LaNiIr in No. 74 by DFT (r2SCAN) -> shear modulus μ 42 GPa, Young's modulus E 116 GPa
NaCl-type dysprosium antimonide by DFT (r2SCAN) -> shear modulus μ 42 GPa, Young's modulus E 103 GPa
TlIn2I3 in No. 63 by r2SCAN+rVV10 -> shear modulus μ 10 GPa, Young's modulus E 25 GPa
ZnIn2TeS3 in P3m1 by r2SCAN+rVV10 -> shear modulus μ 15 GPa, Young's modulus E 41 GPa
CaGeN in No. 129 by r2SCAN+rVV10 -> shear modulus μ 59 GPa, Young's modulus E 147 GPa
Ga2GeS in No. 122 by r2SCAN+rVV10 -> shear modulus μ 39 GPa, Young's modulus E 97 GPa
VFe2Be in Fm-3m by DFT (r2SCAN) -> shear modulus μ 117 GPa, Young's modulus E 298 GPa
BaY2PtO5 in No. 127 by DFT (r2SCAN) -> shear modulus μ 67 GPa, Young's modulus E 175 GPa